SrYMnS4 [P-1]; r2SCAN meta-GGA; computed smallest direct gap 1.08 eV
Ti3Mn2Au [P4/mmm]; r2SCAN meta-GGA; mean spins by Hirshfeld partitioning (Mn) 2.52 μB
IrV3O9 [C2/c], F on O's site, site 8f at 0.1 0.39 0.91; HSE06 hybrid DFT (remark: further charges may be stable); (+1/0) donor level below the conduction band 1.17 eV
Mg3IrPd2In3 [P-62m]; r2SCAN meta-GGA; magnitude of C_Q(Ir) 288 MHz; maximum iridium nuclear quadrupole resonance (NQR) frequency 144 MHz
orthorhombic CaRh3Si2 [#74]; r2SCAN meta-GGA; spectral width of the hyperbolic regime 0.00 eV
half-Heusler ScPdSb [F-43m], N on Sb's site; HSE06 hybrid DFT (remark: further charges may be stable); (-1/-2) double acceptor level above the valence band 0.24 eV; (-1/-2) double acceptor level below the conduction band 0.23 eV
6H-Ba3ZnRu2O9; r2SCAN + spin-orbit coupling; MAE per unit volume 0.084 MJ/m³; MAE 0.054 meV per magnetic atom
BaZnOS(010) grown on Si3Ge(110) [diamond structure (100)]; r2SCAN+rVV10 with HSE06 band edges; VBO (film − the substrate) -1.39 eV; CBO (film − the substrate) 1.16 eV